Mg$_2$ZnY$_2$Mn [I4mm] | DFT-PBEsol | ρ 4.439 g cm⁻³ | nearest-neighbor distance averaged over all atoms 2.944 Å | length of lattice vector a 4.882 Å | c 21.77 Å | mean Mg–neighbor distance (12 nearest neighbors) 3.157 Å | mean Zn–neighbor distance (12 nearest neighbors) 3.142 Å